Calculated properties

Compound & Space group & System & Functional & Remark & Result \\
\hline
cesium sodium iron chloride double perovskite & - & (1 1 0) surface plane, 7.3 Å thick film & HISS & - & E$_{vac}$ − E$_{CBM}$ 4.07 eV \\
AuNi$_{5}$Te$_{8}$ & I$\bar{4}$m2 & neutral vacancy on the Te sublattice (next to 4 Ni), simulation box of 28 atoms & PBEsol & - & near-Fermi-level density of states (DOS, window half-width ≈ 0.4 eV) 0.577 states/eV per atom \\
BaPd$_{2}$Bi$_{3}$ & R$\bar{3}$m & neutral interstitial H atom, 24-atom cell, chemical potentials of the pure elements & HSE06 & doubtful: it includes the strain energy of another functional's geometry & formation energy 1.49 eV \\
SrLaCoH$_{6}$ & F$\bar{4}$3m & neutral La self-interstitial, 36-atom cell, chemical potentials of the pure elements & MACE-MPA-0 (machine-learned potential) & - & formation energy 4.17 eV \\
KH$_{2}$CoPO$_{5}$ & Pmn2$_{1}$ & As replacing P, 1 out of 4 & rMS-RPBEl & doubtful: it includes the strain energy of another functional's geometry & substitution energy E$_{sub}$ 3.20 eV \\
Sc3InBi2O4 & Amm2 & - & r2SCAN & doubtful: the cell and its end members may not have kept one structure & energy relative to the composition-weighted average of Sc$_{2}$BiO$_{2}$ and In$_{2}$BiO$_{2}$ in their I4/mmm forms -7.440 meV atom⁻¹ \\
BaAu2GaGe & P4/nmm & (100) surface, 9.2 Å film & HSE06 & - & vacuum work function 3.65 eV \\
Pb$_{4}$SeTe$_{3}$ & Pm & Sn replacing Pb (site 3 of 4), 1 out of 16 & MS0 & doubtful: it includes the strain energy of another functional's geometry & substitution energy E$_{sub}$ 0.32 eV \\
MgTaN$_{2}$ & I4$_{1}$/amd & (1 0 1) surface plane, 7.7 Å thick film & r2SCAN & - & near-Fermi-level density of states (DOS, window half-width ≈ 0.2 eV) 0.170 states/eV per atom \\
Co$_{3}$Zn & P4/mmm & - & PBEsol & - & heat of formation 0.01 eV atom⁻¹ \\
WRu$_{2}$Ir & Cmcm & - & MACE-MPA-0 (machine-learned potential) & - & shear modulus (VRH average) 201.8 GPa; polycrystalline Young's modulus (Hill) 515.6 GPa; Hill-averaged Poisson ratio 0.278; longitudinal wave velocity of the polycrystalline aggregate 6.310 km/s; isotropic aggregate V$_{S}$ 3.500 km/s; θ$_{D}$ from the mean sound velocity 475.2 K \\
CaAg$_{2}$GaS$_{4}$ & I$\bar{4}$2m & (1 0 0) surface plane, 13.6 Å thick film & r2SCAN & - & surface energy γ 0.42 J/m2 \\